Calculated properties

According to LAK, a sheet of Bi2Sb2Te5Se (remark: doubtful: it includes the strain energy of another functional's geometry) has a ΔE_mix vs. isostructural 2D BiSbTe3 and 2D BiSbSe3 of 6.767 meV atom⁻¹.
According to HSE06, a sheet of BiSbTeSe2 (remark: doubtful: it includes the strain energy of another functional's geometry) has a ΔE_mix vs. isostructural 2D BiSbTe3 and 2D BiSbSe3 of 24.49 meV atom⁻¹.
At the HSE06 level, a sheet of ordered BiSbTe0.5Se2.5 (remark: doubtful: it includes the strain energy of another functional's geometry) shows a ΔE_mix vs. isostructural 2D BiSbTe3 and 2D BiSbSe3 of 20.96 meV atom⁻¹.
According to PBE, a sheet of BiSbTe2Se has a ΔE_mix vs. isostructural 2D BiSbTe3 and 2D BiSbSe3 of 14.31 meV atom⁻¹.